Calculated properties

HSE06 gives Ba₃Y₂O₆(103) surface (#139) (Ba-terminated, with 2 O beneath, from the bulk band edges) a valence band maximum below the vacuum level of 3.8 eV.
r2SCAN with HSE06 band edges gives a F dopant on a S site (F(S)) in defect chalcopyrite ZnGa₂S₄ (in the growth limit that most favours this defect) an E_f(q = +1, EF = E_VBM) of -0.68 eV, an E_f(q = 0, EF = E_VBM) of 1.84 eV, an E_f(q = -1, EF = E_VBM) of 4.03 eV, an E_f(q = -2, EF = E_VBM) of 8.00 eV and an E_f(q = -3, EF = E_VBM) of 11.38 eV.
r2SCAN+rVV10 with HSE06 band edges gives H vacancy in C16H17N3O4 (P-1) (site 2i at 0.19 0.44 0.7, in equilibrium with the phases into which the crystal would decompose) (remark: further charges may be stable) an E_f(q = 0, EF = E_VBM) of 1.88 eV and an E_f(q = -1, EF = E_VBM) of 3.55 eV.
r²SCAN gives Ti₂Cu₃(001) surface (#139) (Cu-terminated, with Ti beneath) an out-of-plane displacement of outer copper atoms (positive away from the slab centre) of 0.05 angstrom.
r2SCAN with HSE06 band edges gives a F dopant on an O site (F(O)) in monoclinic Y₂O₃ (#12) (site multiplicity 4, Wyckoff letter i, coordinates 0.03, 0, 0.66) a (+1/0) thermodynamic transition level above the valence band edge of 5.25 eV, a (+1/0) thermodynamic transition level below the conduction band edge of 0.35 eV, a (0/-1) thermodynamic transition level above the valence band edge of 5.34 eV and a (0/-1) thermodynamic transition level below the conduction band edge of 0.26 eV.
r2SCAN+rVV10 with HSE06 band edges gives an As dopant on a Se site (As(Se)) in Ba₂TeSe₂ (#139) a number of singly occupied orbitals in the +1 charge state of 2, a number of singly occupied orbitals in the 0 charge state of 1 and a number of singly occupied orbitals in the -1 charge state of 0.00.
r²SCAN gives a self-trapped hole (STH) in Rb₂NaHoF₆ (#87) an energy gain upon self-trapping of 1.89 eV, an Et − Ev of 4.95 eV and a lattice distortion energy of 3.06 eV.
r2SCAN with HSE06 band edges predicts that interstitial H (Hᵢ) in akimotoite (MgSiO₃) (#148) has a zero-phonon energy for hole capture at a centre of charge -1 of 5.53 eV, a relaxation energy E_rel (hole capture, initial charge -1) of 2.72 eV, an average phonon energy ⟨ħω⟩ for hole trapping at a defect of charge -1 of 90 meV, a lower bound on the Huang–Rhys factor S for hole capture in charge state -1 of 30.1, a classical energy barrier for hole capture by multiphonon emission at charge -1 of 0.73 eV and an Eem (radiative h⁺ capture, initial charge -1) of 2.81 eV.
r2SCAN+rVV10 gives Ba₃PtS₂(001) surface (#71) (terminated by half a plane of BaPt, with BaS beneath, from the bulk band edges) a conduction band minimum below the vacuum level of 2.0 eV.
r2SCAN with HSE06 band edges predicts that a Ge-on-Zn antisite defect (Ge(Zn)) in ilmenite-type ZnGeO₃ (#148) (in the growth limit that most favours this defect) has a formation energy (EF = Eg/2) of -0.81 eV.
r²SCAN gives the (0001) surface of Ba3MgRu2O9 (P63/mmc) (ending in half a plane of Mg over 3 O, from the bulk band edges) a valence band maximum below the vacuum level of 4.0 eV.
r2SCAN+rVV10 with HSE06 band edges gives Ag on Ga's site in Ag2Ga2Te3Se (C2) (in the growth that favours it most) a formation energy (EF = Eg/2) of 0.87 eV.